## CrSb2Se6 (R3)
rev-vdW-DF2 results
calculated energy band gap: 0.0 eV

## Co3Pu (R-3m), +0.5% (0001) biaxial strain
DFT-LDA results
remark: doubtful
density of states within about 0.4 eV of the Fermi energy: 2.084 states/eV per atom
DOS spin polarization near EF: 67.78 %
largest local magnetic moment (spin contribution): 4.459 Bohr magnetons